Calculated properties

[r²SCAN] GeO6Si2 (space group C2): electronic contribution to the dielectric constant from r2SCAN = 2.54
[r2SCAN+rVV10] AuGaO5Pd2 (space group P2_1/m): E_f = -0.87 eV atom⁻¹
[r2SCAN+rVV10] Se5Zr3 (space group C2/m): theoretical density = 5.80 g cm⁻³, energy relative to competing phases = 4 meV atom⁻¹, crystal binding energy relative to isolated atoms = 5.52 eV atom⁻¹, density of states at the Fermi level = 0.37 per eV per atom
[r2SCAN+rVV10] Al3MnPS4 (space group P3m1): net spin moment = 0.00 μ_B/atom
[r²SCAN] Ti3N (space group P-31c): relative surplus of electronic states immediately below the Fermi energy over those immediately above = 31 %, density of states on the low-DOS side of the Fermi energy = 0.58 per eV per atom
[r2SCAN+rVV10] tetragonal InTe (space group I4/mcm): elastic shear modulus = 16 GPa, Young modulus = 39 GPa
[r²SCAN] K2Po4Rb2Zr (space group P-42c): net spin moment = 0.00 μ_B/atom
[r2SCAN fit to orders] Au2ScCrS4 (space group C2/c), transition: Néel: Curie-Weiss temperature from energy mapping = 51 K
[HSE06] BiFeMnO12Sb2Sr3 (space group Cc): theoretical Eg^dir = 2.31 eV
[r²SCAN] Ta3WMn4 (space group Im-3m): B0 = 268 GPa
[r²SCAN] HoPtAu (space group P-62m), (20-21) surface: surface energy per unit area = 1.25 J m⁻²
[HSE06] As4CdTh5 (space group R-3m): theoretical Eg = 0.00 eV
[r²SCAN] MgN3Re (space group Aem2): B0 = 24 GPa
[r²SCAN] O2P2Sr5 (space group P4/mmm): net spin moment = 0.00 μ_B/atom
[r²SCAN] LaPd3 (space group P63/mmc): B0 = 111 GPa
[HSEsol] PaRbS3 (space group Cmcm): cell volume per atom = 27.7 Å³/atom
[r2SCAN+U] CaMg7O14V6 (space group R-3): spin-spiral energy gain over the lowest collinear state = 5.4 meV per magnetic atom, turn angle per unit length of the magnetic spiral = 318 ° per nm, real-space periodicity of the spiral magnetic order = 11 Å, deviation from collinearity of the nearest mutually rotated spins in the spin spiral = 79 deg
[r²SCAN] (001) MnPdPt surface (space group P4/mmm): surface energy per unit area = 1.74 J m⁻²
[r2SCAN+U+rVV10] Cs3F8Mo (space group I-42m): elastic shear modulus = 11 GPa, Young modulus = 31 GPa
[r2SCAN+rVV10] Cu4Bi2O (space group P1): E_f = -0.23 eV atom⁻¹
[HSE06] KBe2TaO5 (space group R3m): theoretical Eg^dir = 4.95 eV
[r²SCAN] Ba3Zn2Sc2P2O5 (space group I4/mmm): cell volume per atom = 17.3 Å³/atom
[r²SCAN] Cu8Si25 (space group R-3m), no spin: E_f = 0.07 eV atom⁻¹
[r²SCAN] AsFe4Si3W4 (space group P-43m): theoretical Eg = 0.00 eV
[r²SCAN] Na3Os5Pb2 (space group P-3m1): theoretical density = 10.76 g cm⁻³, energy relative to competing phases = 90 meV atom⁻¹, crystal binding energy relative to isolated atoms = 4.98 eV atom⁻¹, density of states at the Fermi level = 0.54 per eV per atom
[r²SCAN] CaNiN (space group P4/mmm): theoretical density = 4.22 g cm⁻³, crystal binding energy relative to isolated atoms = 4.57 eV atom⁻¹
[r2SCAN with spin-orbit coupling in second variation] TaFe3 (space group P4/mmm): orbital moment mL of the most magnetic atom calculated with r²SCAN = 0.063 μ_B
[r²SCAN] CoGeNi (space group Pnma): B0 = 178 GPa
[r²SCAN] Nb3O6Y (space group P1): theoretical Eg^dir = 1.11 eV
[r²SCAN] GeTa4 (space group Pnnm): theoretical density = 15.16 g cm⁻³, energy relative to competing phases = 101 meV atom⁻¹, crystal binding energy relative to isolated atoms = 7.30 eV atom⁻¹, density of states at the Fermi level = 0.82 per eV per atom
[r2SCAN+rVV10] Co2Au2Se5 (space group Pm) (remark: the magnetic order is undecided): largest atomic magnetic moment = 1.11 μ_B, magnetization = 0.11 T, modulus of the electron spin polarization P(EF) = 66 %, energy change from FM to the most stable non-FM ordering = 0.0 meV per magnetic atom
[r²SCAN] CdFInO4Si (space group P2_12_12_1), no spin: E_f = -2.26 eV atom⁻¹